Calculated properties

Crystal, Case, Method, Remark, Quadrupole coupling C_Q of ⁷¹Ga [MHz], Field-gradient asymmetry η
amorphous InGaZnO4 (cooled at 270 K/ps), "Ga atom (bonded to 4 O; 3.50 Å from the defect) at an O vacancy holding two H (charge +2; as one H on metal and a hydroxyl; the missing O was bonded to 2 In and 1 Ga; nearest metals Ga at 1.8 Å, In at 2.4 Å, Zn at 2.9 Å, In at 3.0 Å and In at 3.7 Å)", DFT-r2SCAN, such values missed their lab check; a learned potential made the glass, 22.2, 0.53